First-principles data

HSE06-D3(BJ)//r²SCAN+rVV10 run on gaseous AlF2(OCH3) (remark: only r2SCAN+rVV10 has a lab check's verdict) finished: dimerisation energy per dimer formed, with bound dimers negative = -3.12 eV